Simulation summary

compound, space group, method, calculated smallest direct gap [eV]
AgPdIrO₄, "Imma, no. 74", HSE06, 0.51